compound; space group; system; functional; remark; result
In4PAs3; R-3m, rhombohedral; -; GGA-PBEsol; -; K_0 74 GPa
Mo4S2Te3Se3; Pm; -; HSE06 hybrid DFT; doubtful: it includes the strain energy of another functional's geometry; Mo2STe3–Mo2SSe3 mixing energy (Pmn21 endmembers as reference) 19.52 meV per atom
Po4S5O3; P-43m; -; rSCAN; -; calculated band gap 0.20 eV
Au8Cs2Rb2As3P; C222, orthorhombic; -; GGA-PBEsol; -; "m_h* (harmonic average over directions) 0.216 m_e; median optical excitation energy 1.975 eV; RbCsAu4P2–RbCsAu4As2 mixing energy (I-4m2 endmembers as reference) 0.893 meV per atom"
(110)-oriented PdPtFe3Mn surface; Pmm2, orthorhombic; slab thickness = 4.3 Å; GGA-PBEsol; -; surface energy 2.29 J m⁻²
HgCdS2; P3m1, trigonal; Cl incorporated on the S sublattice (ClS) (next to 4 Cd), 1 of 16 replaced; GGA-PBEsol; -; substitution energy E_sub 0.18 eV
MgHfCuZn; F-43m; neutral Hf-on-Cu antisite, 32-atom cell, from the pure elements; HSE06 hybrid DFT; doubtful: it includes the strain energy of another functional's geometry; E_f 2.25 eV
ZnIn3AsSe4; P1; neutral Ar interstitial, 36-atom cell; RS-DDH+SOC; -; "calculated largest E_g near the Fermi energy 1.551 eV; calculated HOMO-LUMO energy gap ΔE_HL 1.551 eV"
GaZn2Ru4Ge; P4/mmm, tetragonal; neutral Ru-on-Ge antisite (RuGe), 32 atoms/cell; LDA (VWN); -; DOS within ~0.4 eV of E_F 1.084 states/eV per atom
(110)-oriented RhLaCa2 surface; Cmcm, orthorhombic; slab thickness = 3.7 Å; r2SCAN meta-GGA; -; DOS within ~0.2 eV of E_F 0.811 states/eV per atom
Pb3Mg2S3Se2; C2/m, monoclinic; As incorporated on the S sublattice (AsS) (next to 3 Mg and 3 Pb), 1 of 9 replaced; r2SCAN meta-GGA; -; "cell length a 7.025 Å; lattice constant b 4.052 Å; cell length c 17.11 Å; mean dopant–neighbour distance over the 6 closest atoms 2.848 Å; ΔV_atom/V_atom 0.164 %"
Al2Rh; I4/mmm, tetragonal; -; PBEsol+DMFT; -; "largest paramagnetic-state d-shell local moment at long times 0.031 μB; highest instantaneous on-site magnetic moment of the d electrons 1.119 μB; quasiparticle mass enhancement factor m*/m_b 1.064"
(010)-oriented PdRu3Zr2Si3 surface; Amm2, orthorhombic; slab thickness = 16.3 Å; GGA-PBEsol; -; DOS within ~0.2 eV of E_F 0.562 states/eV per atom
GaPt6Ba2Ge; R-3m, rhombohedral; neutral Pt vacancy defect (VPt), 30-atom supercell, referenced to the pure elements; MACE-MPA-0 (machine-learned potential); -; E_f 0.92 eV
CoZr6Se2; P31m, trigonal; neutral Zr vacancy defect (VZr) (11-fold site), 27 atoms/cell; PBEsol+DMFT; -; "largest paramagnetic-state d-shell local moment at long times 0.155 μB; highest instantaneous on-site magnetic moment of the d electrons 1.476 μB"
Pd2In3; P-3m1; Fe substituting for Pd, 1 in 12; r²SCAN+rVV10; -; "spin polarisation in the vicinity of the Fermi level -7.05 %; total spin magnetic moment of the cell 2.363 μB; highest spin magnetic moment among all atomic sites 2.546 μB"